DFT results

## Cl-covered Si(100)-p(2×1) with all dimers doubly occupied (one Cl per dimer Si), surface Si atom (bonded to 3 Si, and to I of the adsorbate; 1.9 Å below the adsorbate-free surface's top heavy atom) beside reacted SiH2I2 (split into ClH2ISi (with Cl from the slab, with no bond to the surface) and I (on Si)), surface coverage 0.85 nm⁻²
r2SCAN on r2SCAN+rVV10 geometries results
remark: other products may be lower
ground-state Bader charge of Si: 0.43 e
Bader charge on core-ionised Si, counting the hole's positive charge: -0.94 e

## Ge(111) whose top-layer Ge atoms each carry one Cl, etch step (*Ge)3GeCl + HCl(g) → (*Ge)2GeCl2 + *GeH (HCl breaking the Ge-Ge back bond), 1.25 nm² slab cell
HSE06-D3(BJ)//r2SCAN+rVV10 results
remark: r2SCAN+rVV10 missed its lab check on barriers
forward activation barrier starting from the adsorbed reactant: 2.67 eV
E_TS relative to the separated reactants: 2.51 eV
reverse barrier: 1.31 eV
effective barrier, defined as the largest rise from any state to a later state: 2.67 eV

## Ru(0001): cyclo[CCH(O)CH2CH2CCHCH2CH2]* → cyclo[CCH(O)CH2CH2CCHCH2CH]* + H*
harmonic transition-state theory on r2SCAN+rVV10//rev-vdW-DF2 results
remark: the same calculation in rev-vdW-DF2 missed its lab check on barriers
log10 k_fwd (s⁻¹) at 200 °C: 10.4
log10 k_fwd (s⁻¹) at 300 °C: 10.9
log10 k_fwd (s⁻¹) at 400 °C: 11.3
log10 of the backward rate constant in site⁻¹ s⁻¹ at 300 °C and unit coverages: 7.2

## initially clean NiSi(010) (Pnma setting, b the shortest axis) after adsorption of 10.6 I/nm², reaction I(g) → I(surface), 1.13 nm² slab cell
r2SCAN+rVV10 results
remark: not checked against measurements; a rebuilt layer, which a real surface needn't reach; the starting surface has a lower form
mean energy change of the reaction on going from zero to this coverage: -2.19 eV

## L12 Pt3Ag (space group Pm-3m)
DFT-PBEsol results
remark: not checked against measurements
squared free-carrier (Drude) plasma energy: 43.6 eV²

## V_O near the Si4O5N2/Si(001) interface, 4.7 Å into the amorphous Si4O5N2 from interface 1, total charge 0, reaction: among the atoms of Si-Si + H2O, a step that breaks O-H and forms Si-H
RPBE results
remark: one path at one site in one model; a more direct path may be much lower; may include a change elsewhere in the stack; not checked against measurements
ΔE‡ (forward): 0.31 eV
reverse barrier: 3.08 eV

## the reaction SiBrCl2* → SiBrCl* + Cl* on Si-terminated C54-TiSi2(111)
RPBE//rev-vdW-DF2 results
forward activation barrier from the adsorbed reactant: 0.14 eV

## the reaction CH3C(CH)NC(CH3)NC(CH2)CH2* → CH3C(C)NC(CH3)NC(CH2)CH2* + H* on Cu(111)
rev-vdW-DF2 results
d(C–H) at the transition state for the bond being cleaved: 1.80 Å
transition-state imaginary-mode wavenumber with immobile slab atoms, sign dropped: 918 cm-1
net Bader charge of the adsorbate at the transition state: -1.19 e
E_ZPE(TS) − E_ZPE(IS): -0.19 eV